{"formula": "SiAs2O5", "sg": "Pbcm, no. 57", "xc": "HSEsol", "calculated direct gap Eg^dir [eV]": 5.35, "calculated band-gap energy (incl. SOC) [eV]": 5.17, "density ρ [g/cm3]": 3.34, "energy relative to competing phases [meV per atom]": 34}
{"formula": "ZnNiLi2Sb2", "sg": "I-42d, no. 122", "xc": "r2SCAN", "net spin moment [Bohr magnetons per atom]": 0.00}
{"formula": "ordered Mg0.25Zn0.75Se", "sg": "I-42m, no. 121", "xc": "HSE06", "calculated bandgap [eV]": 2.74}
{"formula": "Ti2CaO5", "sg": "P1, no. 1", "xc": "HSE06", "calculated direct gap Eg^dir [eV]": 3.32, "density ρ [g/cm3]": 4.00, "energy relative to competing phases [meV per atom]": 45}